First-principles data

formula & symmetry & system & functional & remark & result \\
\hline
HfNbC$_{2}$ & P4/mmm & +4.5% (001) biaxial strain & PBEsol & - & strain normal to the (001) plane -1.604 % \\
ZrS2 & - & sheet, +1.5% uniaxial strain along a shortest lattice vector, other dimensions held & LDA & - & electron affinity 5.56 eV \\
tetragonal RuHfSr$_2$O$_6$ & #87 & ε$_{biax}$ = +2% in the (100) plane & MACE-MPA-0 (machine-learned potential) & - & volume 13.5 Å³ per atom \\
Pb$_{2}$SnTiO$_{6}$ & P4mm & - & HSE06 & - & calculated smallest direct gap 3.501 eV \\
In2ZnSnO4 & P-3m1 & - & LDA & doubtful & density of states within about 0.2 eV of the Fermi level 0.311 states/eV per atom \\
zinc-blende CdTe & F-43m & +2% biaxial strain in the (111) plane, other dimensions held & PBE & - & mean distance to the nearest neighbour 2.891 Å; shortest distance from Cd to its first shell of neighbours 2.891 Å; longest distance from Cd to its first shell of neighbours 2.909 Å \\
Ru$_{2}$RhNi & P3m1 & - & PET-OMat-S (machine-learned potential) & - & shear modulus (Hill average) 117.5 GPa; Young's modulus (Hill average) 304.9 GPa; elastic constant C11 430.2 GPa; elastic constant C12 154.4 GPa; elastic constant C13 160.3 GPa; elastic constant C33 444.1 GPa \\
Mg4N & Pm-3m & - & PBEsol & - & volume 16.8 Å³ per atom \\